Zn3V2O18P4 (Fmm2)
functional: r²SCAN
energy of formation: -2.24 eV/atom

Fr2CuO2 (I4/mmm)
functional: r²SCAN+rVV10
energy of formation: -1.10 eV/atom

Ca-Rh-Cu compound Ca2RhCu (P21/m)
functional: r²SCAN
energy of formation: -0.27 eV/atom

CrCm2O6 (C2/c)
functional: r²SCAN
energy of formation: -2.88 eV/atom

potassium sodium neptunium selenide K3NaNp2Se6 (C2/m)
functional: r²SCAN+rVV10
energy of formation: -1.63 eV/atom

Y2AgAu3 (P4mm)
functional: r²SCAN
energy of formation: -0.79 eV/atom

Sr-Al-Sn compound Sr2Al7Sn (P-4m2)
functional: r²SCAN
energy of formation: -0.24 eV/atom

La2Pd3P4 (P-4m2)
functional: r²SCAN
energy of formation: -1.14 eV/atom

Zr7Co2Se2 (Imm2)
functional: r²SCAN
energy of formation: -0.69 eV/atom

Ca6N3HI2 (P-3m1)
functional: r²SCAN
energy of formation: -1.22 eV/atom

C18H18N4O8S2Zn (P-1)
functional: r²SCAN+rVV10
energy of formation: -0.40 eV/atom

cesium calcium tin selenide Cs4CaSn3Se9 (R3)
functional: r²SCAN+rVV10
energy of formation: -1.15 eV/atom